Crystal & Symmetry & System & Theory & Remark & Result \\
\hline
GaAl$_{5}$ (10$\bar{1}$0) & P$\bar{3}$m1, trigonal & 9.9 Å thin film & r2SCAN & - & DOS near E$_{F}$ (about ±0.2 eV) 0.393 states/eV per atom \\
Ba$_{2}$NiGe (11$\bar{2}$0) & R3m, rhombohedral & 4.3 Å thin film & HSE06 & - & DOS near E$_{F}$ (about ±0.2 eV) 0.677 states/eV per atom \\
Sr$_{2}$IrZn (11$\bar{2}$0) & R3m, rhombohedral & 19.5 Å thin film & vdW-DF & - & DOS near E$_{F}$ (about ±0.2 eV) 0.622 states/eV per atom \\
W$_{2}$Cr & - & thin (101)-oriented layer, ~12 Å slab cut parallel to {310} of the cubic parent structure, with Mo occupying the outermost W sites & HSE06 & - & DOS near E$_{F}$ (about ±0.2 eV) 0.463 states/eV per atom \\
CoIn$_{8}$ & P$\bar{6}$2m, hexagonal & - & HISS & - & DOS near E$_{F}$ (about ±0.2 eV) 0.342 states/eV per atom \\
Cu$_{3}$In$_{2}$ (0001) & P$\bar{3}$m1, trigonal & 5.4 Å thin film & r2SCAN & doubtful & DOS near E$_{F}$ (about ±0.2 eV) 0.412 states/eV per atom \\
TaMoTe$_{4}$ & Pmn2$_{1}$, orthorhombic & 2D sheet, 1 monolayer & HSE06+D3(BJ) & - & DOS near E$_{F}$ (about ±0.2 eV) 0.200 states/eV per atom \\
ScIrCoSn & F$\bar{4}$3m, cubic & - & r2SCAN & - & DOS near E$_{F}$ (about ±0.2 eV) 0.308 states/eV per atom; ⟨v$_{F}$⟩ 5.565 10⁵ m/s; spin polarization near the Fermi level 65.87 %; maximum spin magnetic moment on a single atom 1.395 μB \\
Hf$_{2}$Zr$_{3}$C$_{2}$N$_{3}$ (110) & I4/mmm, tetragonal & 4.6 Å thin film & HSE06 & - & DOS near E$_{F}$ (about ±0.2 eV) 0.329 states/eV per atom \\
B19′ NiTi (001) & - & 4.6 Å thin film & HSE06 & - & DOS near E$_{F}$ (about ±0.2 eV) 0.454 states/eV per atom \\
MnCr$_{2}$TeO$_{8}$ (010) & Cmmm, orthorhombic & 9.6 Å thin film & r2SCAN & not the ground state & DOS near E$_{F}$ (about ±0.2 eV) 0.174 states/eV per atom; spin polarization near the Fermi level 100 %; maximum spin magnetic moment on a single atom 3.132 μB \\
Pt5Ni4 & - & (001) film, about 8 Å thick ({210} on the underlying cubic axes), with Au for the outermost Ni & r2SCAN & - & DOS near E$_{F}$ (about ±0.2 eV) 0.936 states/eV per atom; spin polarization near the Fermi level -41.23 %; maximum spin magnetic moment on a single atom 0.932 μB \\